DFT results

| Compound | Space group | System | Method | Result |
|---|---|---|---|---|
| Al3B4N7 | R3m, No. 160 | substitutional C on the N site (C_N) (site 5 of 7), 14.3% C doping | r²SCAN | a 2.800 Å; length of lattice vector c 49.28 Å; average nearest-neighbor distance at the doped site 1.584 Å; volumetric strain based on volume per atom 1.476 % |
| corundum-type vanadium sesquioxide | R-3c, No. 167 | substitutional Cd on the vanadium site (Cd_V), sublattice concentration 1/16 | r²SCAN | a 5.016 Å; length of lattice vector c 13.97 Å; avg. dopant–NN distance (6 neighbors) 2.261 Å; volumetric strain based on volume per atom 1.431 % |
| Al2InAs3 | Pmn21, No. 31 | substitutional Pb on the In site (Pb_In), sublattice concentration 1/4 | r²SCAN | a 4.111 Å; length of lattice vector b 12.53 Å; length of lattice vector c 5.822 Å; avg. dopant–NN distance (4 neighbors) 2.779 Å; volumetric strain based on volume per atom 1.655 % |
| Ba3As2P | P-62m, No. 189 | - | r²SCAN | a 8.651 Å; length of lattice vector c 6.538 Å |
| Pt2TiMgSr | I-4m2, No. 119 | - | r²SCAN | a 4.293 Å; length of lattice vector c 11.46 Å |
| Hf5S7Se3 | - | substitutional As on the S site (As_S) (site 6 of 7) in a sheet, sublattice concentration 1/14 | r²SCAN | a 3.673 Å; length of lattice vector b 16.05 Å; height difference Δz between the highest and lowest atoms 3.264 Å; avg. dopant–NN distance (3 neighbors) 2.654 Å; relative change in area per atom -0.514 % |
| NiPd2Te6 | P-31m, No. 162 | - | r²SCAN | a 6.937 Å; length of lattice vector c 5.310 Å |
| VZr2Hf2Se10 | C2/m, No. 12 | - | r²SCAN+D3(BJ) | a 32.00 Å; length of lattice vector b 3.732 Å; length of lattice vector c 6.088 Å; mass per unit volume 6.303 g/cm³; mean distance to the closest neighbouring atom 2.615 Å; cell angle beta (conventional cell) 90.16 ° |